First-principles data

At the PBEsol level, TiTaW [P3m1] (remark: without LO-TO splitting) shows a highest-frequency Γ mode without LO–TO splitting of 209 cm^-1.